| formula | case | method | remark | result |
|---|---|---|---|---|
| clean monoclinic HfO2(001) surface | C atom (bonded to 3 H and Ga, and to Hf of the surface) of intact adsorbed GaMe3, at a coverage of 0.95/nm² | r²SCAN+rVV10 | the surface is metastable, as it has a lower form | smallest bond length d(C–H) 1.09 Å; distance from C to its farthest bonded H neighbor 1.11 Å; C–Ga bond length 2.12 Å; length of the C-Hf bond to the substrate 2.50 Å; height along the surface normal, measured from the adsorbate-free slab's topmost heavy atom 1.3 Å |
| α-cristobalite SiO2(101) surface with 2.4 OSi(CH3)3 and 2.4 OH groups per nm² | C atom (in a molecule with no bond to the surface; bonded to 3 H and C; one of 2 alike) of intact adsorbed ZnEt2, at a coverage of 0.61/nm² | r²SCAN+rVV10 | one of several forms of this termination | smallest bond length d(C–H) 1.09 Å; distance from C to its farthest bonded H neighbor 1.10 Å; r(C-C) 1.53 Å; height along the surface normal, measured from the adsorbate-free slab's topmost heavy atom -1.3 Å |
| pristine copper (111) substrate | C atom (bonded to 3 H and N; one of 2 alike) of intact adsorbed (3-dimethylaminopropyl)dimethylindium, at a coverage of 1.14/nm² | r²SCAN+rVV10 | partly dissociated, with a bond stretched by over 18%; at best metastable, as a reacted form is lower | smallest bond length d(C–H) 1.09 Å; distance from C to its farthest bonded H neighbor 1.10 Å; C–N bond length 1.47 Å; height along the surface normal, measured from the adsorbate-free slab's topmost heavy atom 2.8 Å |
| pristine cobalt (0001) substrate | C atom (bonded to 3 H and C; one of 3 alike) of intact adsorbed GaEt3, at a coverage of 1.19/nm² | r²SCAN+rVV10 | at best metastable, as a reacted form is lower | smallest bond length d(C–H) 1.09 Å; distance from C to its farthest bonded H neighbor 1.10 Å; r(C-C) 1.53 Å; height along the surface normal, measured from the adsorbate-free slab's topmost heavy atom 3.3 Å |
| pristine tantalum (110) substrate | C atom (in CH3; bonded to 3 H, and to 3 Ta of the surface; one of 2 alike) of reacted InMe3 (split into CH3In (on Ta) and 2 × CH3 (on Ta)), at a coverage of 0.81/nm² | r²SCAN+rVV10 | other products may be lower | smallest bond length d(C–H) 1.11 Å; distance from C to its farthest bonded H neighbor 1.12 Å; d_min(C_ads–Ta_surf) 2.41 Å; d_max(C–Ta) to the surface 2.45 Å; height along the surface normal, measured from the adsorbate-free slab's topmost heavy atom 1.7 Å |
| wurtzite ZnO(10-10) hydroxylated to 3.0 terminal and 3.0 bridging OH plus 3.0 adsorbed H2O per nm² | C atom (in C2H6Al; bonded to 3 H and Al; one of 2 alike) of the adsorbed product of the step O-H* + AlMe3 → O-AlMe2* + CH4, at a coverage of 0.75/nm² | r²SCAN+rVV10 | the product may have lower forms | smallest bond length d(C–H) 1.09 Å; distance from C to its farthest bonded H neighbor 1.10 Å; C–Al bond length 1.96 Å; height along the surface normal, measured from the adsorbate-free slab's topmost heavy atom 2.0 Å |
| AlN(0001) slab with three F adatoms per four first-layer Al atoms | C atom (in C2H6Ga; bonded to 3 H and Ga, and to Al of the surface) of reacted GaMe3 (split into C2H6Ga (on Al and F) and CH3 (on Al)), at a coverage of 1.00/nm² | r²SCAN+rVV10 | the slab has an unscreened polarization field; other products may be lower | smallest bond length d(C–H) 1.09 Å; distance from C to its farthest bonded H neighbor 1.11 Å; C–Ga bond length 1.96 Å; length of the C-Al bond to the substrate 2.35 Å; height along the surface normal, measured from the adsorbate-free slab's topmost heavy atom 0.5 Å |
| clean (0001) surface of β-Si3N4 | C atom (bonded to 3 H and Si, and to Si of the surface) of intact adsorbed SiMe4, at a coverage of 0.67/nm² | r²SCAN+rVV10 | the surface is metastable, as it has a lower form; at best metastable, as a reacted form is lower | smallest bond length d(C–H) 1.09 Å; distance from C to its farthest bonded H neighbor 1.12 Å; C–Si bond length 1.98 Å; length of the C-Si bond to the substrate 2.01 Å; height along the surface normal, measured from the adsorbate-free slab's topmost heavy atom 1.4 Å |
| pristine tungsten (110) substrate | C atom (bonded to 2 H, C and Ru, and to W of the surface) of intact adsorbed RuCpEt(CO)2, at a coverage of 0.88/nm² | r²SCAN+rVV10 | - | smallest bond length d(C–H) 1.09 Å; distance from C to its farthest bonded H neighbor 1.18 Å; r(C-C) 1.52 Å; C–Ru bond length 2.14 Å; length of the C-W bond to the substrate 2.47 Å; height along the surface normal, measured from the adsorbate-free slab's topmost heavy atom 2.7 Å |
| dimerized (100) surface of Si0.5Ge0.5 with (2×1) periodicity and one chlorine atom adsorbed on each dimer atom | C atom (bonded to 3 H and N; C-N 1.45 Å; one of 6 alike) of intact adsorbed Hf(NMe2)4, at a coverage of 0.82/nm² | r²SCAN+rVV10 | one random arrangement of the alloy; at best metastable, as a reacted form is lower | smallest bond length d(C–H) 1.09 Å; distance from C to its farthest bonded H neighbor 1.10 Å; height along the surface normal, measured from the adsorbate-free slab's topmost heavy atom 3.7 Å |
| bare Mo(110) | C atom (bonded to 2 H, N and C; C-N 1.46 Å, C-C 1.53 Å; one of 2 alike) of intact adsorbed Hf(NEt2)4, coverage 0.65 per nm² | r²SCAN+rVV10 | - | smallest bond length d(C–H) 1.08 Å; distance from C to its farthest bonded H neighbor 1.10 Å; height along the surface normal, measured from the adsorbate-free slab's topmost heavy atom 5.7 Å |
| bare, distorted (100) surface of cubic TaN | C atom (bonded to 3 H and C; one of 2 alike) of intact adsorbed ZnEt2, at a coverage of 0.65/nm² | r²SCAN+rVV10 | the thin slab distorts; the surface is metastable, as it has a lower form | smallest bond length d(C–H) 1.09 Å; distance from C to its farthest bonded H neighbor 1.10 Å; r(C-C) 1.53 Å; height along the surface normal, measured from the adsorbate-free slab's topmost heavy atom 2.6 Å |
| pristine (0001) facet of α-phase Al2O3 | C atom (bonded to 3 H and B; C-B 1.61 Å) of intact adsorbed BMe3, at a coverage of 0.73/nm² | r²SCAN+rVV10 | - | smallest bond length d(C–H) 1.09 Å; distance from C to its farthest bonded H neighbor 1.12 Å; height along the surface normal, measured from the adsorbate-free slab's topmost heavy atom 2.3 Å |
| pristine ruthenium (0001) substrate | C atom (bonded to 3 H and C; one of 8 alike) of intact adsorbed Hf(OiPr)4, at a coverage of 0.63/nm² | r²SCAN+rVV10 | - | smallest bond length d(C–H) 1.09 Å; distance from C to its farthest bonded H neighbor 1.10 Å; r(C-C) 1.52 Å; height along the surface normal, measured from the adsorbate-free slab's topmost heavy atom 3.4 Å |
| pristine TiN (100) facet | C atom (in C4H12HfN2; bonded to 3 H and N; C-N 1.44 Å) of the adsorbed product of the step Hf(NMe2)3* → Hf(NMe2)2* + NMe2* (earlier: Hf(NMe2)4 dissociates at its bond to NMe2), at a coverage of 0.86/nm² | r²SCAN+rVV10 | the program warned about the relaxation's electronic state; the product may have lower forms | smallest bond length d(C–H) 1.09 Å; distance from C to its farthest bonded H neighbor 1.10 Å; height along the surface normal, measured from the adsorbate-free slab's topmost heavy atom 3.7 Å |